Calculated properties

Task: estimate the PBEsol result for an Ag substitutional on Pt in PdPtTe2 (P2_1/m) (25% Ag doping).
Answer: lattice constant a 6.844 Å, lattice constant b 4.004 Å, lattice constant c 6.941 Å, mean distance from the doped site to its 6 nearest neighbours 2.722 Å and change in volume per atom 0.615 %

Q: What does LDA give for WFeGa2Ge2 (P-4m2)?
A: The lattice constant a is 3.978 Å, the lattice constant c is 5.792 Å, the density is 9.498 g/cm³, the mean distance to the nearest neighbour is 2.495 Å and the mean distance from W to its 12 nearest neighbours is 2.667 Å.

Q: What does PBEsol give for B8P3N5 (Cm)?
A: The density is 3.263 g/cm³, the mean distance to the nearest neighbour is 1.660 Å, the lattice constant a is 9.792 Å, the lattice constant b is 5.593 Å, the lattice constant c is 4.636 Å and the β of the conventional cell is 90.02 °.

Task: estimate the PBE+D3 result for a neutral S vacancy (5-fold site) in La4MgOS6 (P6_3mc) (24-atom supercell, elemental reference states) (remark: doubtful: it includes the strain energy of another functional's geometry).
Answer: defect formation energy 4.39 eV

Q: What does PBE give for a P substitutional on Si (site 2 of 5) in ordered Si2.5Ge0.5C2 (Cm) (substituted fraction x = 1/15)?
A: The lattice constant a is 10.82 Å, the lattice constant b is 3.169 Å, the lattice constant c is 8.054 Å, the mean distance from the doped site to its 3 nearest neighbours is 1.852 Å and the change in volume per atom is -0.487 %.

Task: estimate the PBEsol result for neutral O in an interstitial position in CdBe4S3Se2 (R3m) (40-atom supercell, elemental reference states).
Answer: defect formation energy -0.34 eV

Q: What does WC give for a N substitutional on C in 3C-SiC (substituted fraction x = 1/27) (remark: doubtful: it includes the strain energy of another functional's geometry)?
A: The substitution energy is -0.91 eV.

Task: estimate the optB86b-vdW result for neutral Se on the In site (site 5 of 5) in In5Ga3Se5S3 (P1) (32-atom supercell, elemental reference states) (remark: doubtful: it includes the strain energy of another functional's geometry).
Answer: defect formation energy 2.09 eV